First-principles data

Formula & Space group & System & Method & Result \\
\hline
Cd$_{3}$Mg$_{3}$S$_{5}$Te & P3m1 & +6.75% [0001]/[1-100] shear strain & PBE0@PBE & theoretical lowest direct band-gap energy E$_{dir}$ 1.648 eV \\
LiAgCl$_{2}$ & R-3m & - & PET-MAD-S 1.6 (machine-learned potential) & V/N 19.3 A^3/atom \\
HfMoNb2N4 & Pmm2 & - & PBEsol & formation enthalpy -1.30 eV per atom \\
PtNiAl$_{2}$ & P4/mmm & +2.25% [010]/[001] shear strain & PBE & electronic DOS in a window of about ±0.2 eV centered on the Fermi energy 0.383 states/eV per atom; ⟨v$_{F}$⟩ 7.545 10⁵ m/s \\